DFT results

Compound, Symmetry, Theory, Temperature coefficient of resistance (TCR) at 300 K [% per K], Electrical resistivity at 77 K [μΩ-cm], "ρ_wire (8 nm, 300 K, best of three axes) [μΩ-cm]", Current-weighted average electron MFP ⟨ℓ⟩ at 300 K [nm], Drude scattering time τ at 300 K [fs], Electronic thermal conductivity from the Wiedemann–Franz law at 300 K [W/mK]
tetragonal Au3Ge4IrLa2, P4mm, DFT-r2SCAN, 0.35, 5.8, 39, 6.8, 8.9, 26
trigonal N3Y2Zr, P-3m1, DFT-r2SCAN, 0.46, 1.4, 37, 8.7, 10, 33
tetragonal AlRh4Zn2Zr, P4/mmm, DFT-r2SCAN, 0.37, 1.3, 17, 26, 35, 84
Mo2C, Pbcn, DFT-r2SCAN, 0.40, 4.2, 40, 3.5, 6.6, 22
AuCd-type IrMo, -, PBEsol + spin-orbit coupling, 0.37, 1.4, 18, 7.0, 10, 62
hexagonal B2HoRu3, P6/mmm, DFT-r2SCAN, 0.37, 7.0, 32, 3.0, 5.9, 18
CrB-type SrGe, Cmcm, DFT-r2SCAN, 0.35, 6.4, 41, 12, 20, 20
orthorhombic Cu3Ni, Cmmm, DFT-r2SCAN, 0.38, 0.35, 13, 31, 48, 260
orthorhombic MgPd2, Pnma, DFT-r2SCAN, 0.36, 0.85, 15, 39, 46, 150
tetragonal CuSb3Zr2, P-4m2, DFT-r2SCAN, 0.35, 7.2, 51, 5.9, 9.7, 18
Sr2PdPt2, Immm, DFT-r2SCAN, 0.34, 4.7, 35, 16, 20, 32
tetragonal AuMg3Pt2, P4/mmm, PBEsol + spin-orbit coupling, 0.35, 1.2, 16, 28, 23, 130
monoclinic Nb6C5, C2/m, DFT-r2SCAN, 0.45, 2.9, 44, 5.6, 10, 21
CHf2Sn MAX phase, -, PBEsol + spin-orbit coupling, 0.38, 2.6, 25, 9.8, 13, 45
tetragonal HfN2Sc, P4/mmm, PBEsol + spin-orbit coupling, 0.48, 0.67, 18, 12, 11, 79
hexagonal Al5InLa5, P-6m2, DFT-r2SCAN, 0.35, 27, 170, 2.4, 7.7, 5.2
PtTe, R-3m, PBEsol + spin-orbit coupling, 0.35, 2.9, 24, 8.4, 9.8, 50
BaCu2As2, I4/mmm, DFT-r2SCAN, 0.34, 11, 52, 3.9, 5.3, 15
trigonal Al2Si2Tb, P-3m1, DFT-r2SCAN, 0.39, 2.1, 21, 12, 14, 48
La2Rh5B4, Fmmm, DFT-r2SCAN, 0.40, 6.6, 36, 6.0, 14, 16
gamma-CMo, -, DFT-r2SCAN, 0.54, 0.33, 22, 23, 33, 87
A15 SbV3, -, PBEsol + spin-orbit coupling, 0.39, 10, 120, 3.4, 13, 7.7
monoclinic N5Zr4, C2/m, DFT-r2SCAN, 0.46, 6.9, 69, 3.9, 7.3, 8.3
D022 Pd3Ta, -, PBEsol + spin-orbit coupling, 0.36, 1.6, 22, 16, 25, 73